First-principles data

Q: What does RPBE at r2SCAN's lattice give for a substitutional S dopant paired with a substitutional Te dopant (S_{Si}–Te_{Si}) in diamond cubic Si (Fd-3m) (trigonal C_3v center, charge q = 0)?
A: The mean distance from S to 3 Si neighbours (for the defect's S, 64-site cell, one k-point) is 2.324 Å.